DFT results

According to DFT-HSE06, triclinic Si$_3$Ge$_5$O$_{16}$ in P1, No. 1 (at 1.5 GPa) has a theoretical smallest direct gap of 6.174 eV and a hole mass (harmonic mean over directions) of 3.456 m_e.
According to DFT-PBEsol, triclinic GaTaO$_4$ (gallium tantalate) in P1, No. 1 has a theoretical smallest direct gap of 3.052 eV.